First-principles data

We ran transition-state theory on r²SCAN+rVV10 on the reaction O-H* + HfCp(NMe2)3 → O-Hf(C5H5)(NMe2)2* + HNMe2 (HfCp(NMe2)3 = (cyclopentadienyl)tris(dimethylamido)hafnium) at a full inhibitor layer of methanesulfonic acid (bound by MeSO3H + OH* → CH3SO3* + H2O; 3.4 per nm²), less one molecule per cell, on a-SiO$_2$ (4.1 OH/nm²) (surface cell area 1.45 nm², p = 10 Pa) (remark: not checked against measurements; a spectator ligand has slipped on or left its metal; an unconfirmed saddle; one patch of a glass that a learned potential made; the slab has a lower form; with estimated vibrations) and found that its log10 of the net rate per site in s⁻¹, ignoring competing reactions (150 °C) is -4.2, its log10 of the net rate per site in s⁻¹, ignoring competing reactions (250 °C) is -4.5 and its log10 of the net rate per site in s⁻¹, ignoring competing reactions (350 °C) is -4.8.